Simulation summary

With r2SCAN+rVV10, we obtain for hexagonal K$_{4}$Na$_{2}$AsBi (P$\bar{6}$m2) a calculated lowest direct bandgap of 0.372 eV.
Calculations on Ti6AlIn2N3 (C2/m) with DFT (LDA) (remark: doubtful: it includes the strain energy of another functional's geometry) yield a formation enthalpy of -1.32 eV/atom.